When Be5Te3Se2 (space group I-4m2) is calculated with r2SCAN+rVV10, the magnetic moment per atom is 0.0 Bohr magnetons per atom.
When MnFe8 (space group R-3) is calculated with r2SCAN (remark: the magnetic order is undecided), the magnetic moment per atom is 2.8 Bohr magnetons per atom.
We ran r2SCAN+rVV10 on Ta4Nb4Ru (space group I4/mmm) and found that its magnetic moment per atom is 0.0 Bohr magnetons per atom.
We ran r2SCAN on ScRh3P (space group I4mm) and found that its magnetic moment per atom is 0.0 Bohr magnetons per atom.
We ran r2SCAN on phenakite-type Be2GeO4 and found that its magnetic moment per atom is 0.0 Bohr magnetons per atom.
We ran r2SCAN on Sc5Rh2Ga5 (space group Immm) and found that its magnetic moment per atom is 0.0 Bohr magnetons per atom.
When sodium metathioantimonite (NaSbS2) (space group C2/m) is calculated with r2SCAN, the magnetic moment per atom is 0.0 Bohr magnetons per atom.
When Cu2IrGa (space group P4/mmm) is calculated with r2SCAN, the magnetic moment per atom is 0.0 Bohr magnetons per atom.